First-principles data

TaWMo$_{2}$Se$_{8}$ [Pmm2] (+2.4% biaxial strain parallel to (010)) was studied in PBE+D3(BJ), where its longest distance from W to its first shell of neighbours equals 2.557 Å and its strain normal to the (010) plane equals -0.870 %.